Simulation summary

With GGA-PBEsol, we obtain for Pt7Co4 in P-1 an E_form of -0.04 eV per atom.